- monoclinic HgN4H8Cl2 (C2/m): DD-r²SCANH E_onset (α = 10 μm⁻¹) 6.984 eV, R at 589 nm 6.691 %, real refractive index (589 nm) 1.698, optical extinction coefficient at a wavelength of 589 nm 0.000, real refractive index (193 nm) 2.027, optical extinction coefficient at a wavelength of 193 nm 0.038